splitting of Al(CH3)3Cl* into co-products Al(CH3)2Cl* and CH3* on the (0001) face of cobalt
functional: harmonic transition-state theory on r2SCAN+rVV10//rev-vdW-DF2
remark: the same calculation in rev-vdW-DF2 missed its lab check on barriers; a bond is so stretched that an adsorbate may be little more than its pieces; a reactant or product has no intact minimum
lg(k_fwd/s⁻¹) at 200 °C: 11.3
lg(k_fwd/s⁻¹) at 300 °C: 11.5
lg(k_fwd/s⁻¹) at 400 °C: 11.6

MoI4(a) + H(a) → MoI3(a) + HI(a) on Mo3Si(110) (Si-terminated)
functional: harmonic transition-state theory on rev-vdW-DF2
remark: this method missed its lab check on barriers; the barrier may be too low, as DFT didn't follow the whole path
log10 of the forward rate coefficient in s⁻¹ per surface site at 200 °C, for unit coverages of the reactants: -1.6
log10 of the forward rate coefficient in s⁻¹ per surface site at 300 °C, for unit coverages of the reactants: 1.3
log10 of the forward rate coefficient in s⁻¹ per surface site at 400 °C, for unit coverages of the reactants: 3.3
log10(k_rev/s⁻¹) at 300 °C, per site at unit coverages: 0.8

RuOF(ads) → RuF(ads) + O(ads) on Ru(0001) at a N precoverage of 5.9 nm⁻², simulation cell of 1.02 nm² in the surface plane
functional: harmonic transition-state theory on rev-vdW-DF2
remark: this method missed its lab check on clean surfaces' barriers
lg(k_fwd/s⁻¹) at 200 °C: 10.8
lg(k_fwd/s⁻¹) at 300 °C: 11.1
lg(k_fwd/s⁻¹) at 400 °C: 11.3
log10(k_rev/s⁻¹) at 300 °C, per site at unit coverages: 7.1

Al(CH3CH(CH2)CH3)3I* → Al(CH3CH(CH2)CH3)3* + I* on the Al-terminated θ-CuAl2(001) surface
functional: harmonic transition-state theory on r2SCAN+rVV10//rev-vdW-DF2
remark: the same calculation in rev-vdW-DF2 missed its lab check on barriers
lg(k_fwd/s⁻¹) at 200 °C: 7.3
lg(k_fwd/s⁻¹) at 300 °C: 8.2
lg(k_fwd/s⁻¹) at 400 °C: 8.9
log10(k_rev/s⁻¹) at 300 °C, per site at unit coverages: 5.6

the reaction RhO(EtCp)* → RhO* + (EtCp)* on Rh(111)
functional: harmonic transition-state theory on r2SCAN+rVV10//rev-vdW-DF2
remark: the same calculation in rev-vdW-DF2 missed its lab check on barriers; DFT didn't follow the whole path; the slab's lower magnetic state isn't used
lg(k_fwd/s⁻¹) at 200 °C: 4.8
lg(k_fwd/s⁻¹) at 300 °C: 6.1
lg(k_fwd/s⁻¹) at 400 °C: 7.0
log10(k_rev/s⁻¹) at 300 °C, per site at unit coverages: 7.0

Langmuir–Hinshelwood step MoO(OH)Cl2* + H* → MoOCl2* + H2O* on the Si-terminated (10-11) plane of hexagonal-phase MoSi2
functional: harmonic transition-state theory on RPBE//rev-vdW-DF2
log10 of the forward rate coefficient in s⁻¹ per surface site at 200 °C, for unit coverages of the reactants: -3.3
log10 of the forward rate coefficient in s⁻¹ per surface site at 300 °C, for unit coverages of the reactants: -0.5
log10 of the forward rate coefficient in s⁻¹ per surface site at 400 °C, for unit coverages of the reactants: 1.5
log10(k_rev/s⁻¹) at 300 °C, per site at unit coverages: 1.1

loss of one H atom from surface-bound Ru(CH3CH(CH2)CH3)Cl(CO)3 yielding Ru(CH3C(CH2)CH3)Cl(CO)3 and H adsorbates on aluminum-terminated RuAl(100)
functional: harmonic transition-state theory on RPBE//rev-vdW-DF2
remark: the barrier may be too low, as DFT didn't follow the whole path; a much lower path may exist; no saddle was found on the path
lg(k_fwd/s⁻¹) at 200 °C: -1.4
lg(k_fwd/s⁻¹) at 300 °C: 1.1
lg(k_fwd/s⁻¹) at 400 °C: 2.9
log10(k_rev/s⁻¹) at 300 °C, per site at unit coverages: 4.5

reaction star-C4* → CCC* + C* on Al/Sc-terminated Al3Sc(111), star-C4: three bare carbon atoms around a fourth
functional: harmonic transition-state theory on optB88-vdW//rev-vdW-DF2
remark: the same calculation in rev-vdW-DF2 missed its lab check on barriers
lg(k_fwd/s⁻¹) at 200 °C: -5.8
lg(k_fwd/s⁻¹) at 300 °C: -2.4
lg(k_fwd/s⁻¹) at 400 °C: 0.0